Simulation summary

crystal	symmetry	case	method	remark	result
a-HfN	-	rapidly cooled from the liquid state	PBEsol	a learned potential made the glass	shortest Hf–Hf distance 2.70 angstrom; shortest Hf–N distance 1.96 angstrom; shortest N–N distance 2.49 angstrom
Al3Hf	I4/mmm	randomly placed Al vacancies, D022 structure, 6.2 per 100 lattice sites, or 8% of the Al sites	PBEsol	-	shortest Hf–Hf distance 3.01 angstrom; shortest Hf–Al distance 2.73 angstrom; shortest Al–Al distance 2.62 angstrom